Computed values

We ran DFT-r2SCAN on Ra2CeO4 in I4/mmm, no. 139 and found that its K0 is 92 GPa.

We ran DFT-r2SCAN on CeSc4Al5 in R-3m and found that its K0 is 74 GPa.

When YSe2 in P21/c is calculated with DFT-r2SCAN, the K0 is 74 GPa.

When PtBe in P213, no. 198 is calculated with DFT-PBE, the K0 is 195 GPa.

When Tl3SbTe4 in I-43m is calculated with r2SCAN+rVV10, the K0 is 20 GPa.

We ran DFT-PBE on TaFeB in P-62m, no. 189 and found that its K0 is 273 GPa.

We ran DFT-r2SCAN on RbZn4As3 in R-3m, no. 166 and found that its K0 is 48 GPa.

When TlBiCdTe3 in Cmcm, no. 63 is calculated with r2SCAN+rVV10, the K0 is 29 GPa.

When IrP in P63/mmc, no. 194 (non-spin-polarized) is calculated with DFT-PBE, the K0 is 224 GPa.

When ErAlN2 in R-3m, no. 166 is calculated with DFT-r2SCAN, the K0 is 213 GPa.

When VCuZn2Ga2 in C2/m, no. 12 is calculated with DFT-r2SCAN, the K0 is 106 GPa.

When HfOsP in P-62m, no. 189 is calculated with DFT-r2SCAN, the K0 is 253 GPa.